Calculations on Mn2ZnC (P4/nmm) with DFT-r2SCAN yield a net moment of 0.00 μB/atom.
With r²SCAN+rVV10, we obtain for trigonal CsNaPbF₆ (P312) an energy of formation of -2.61 eV/atom.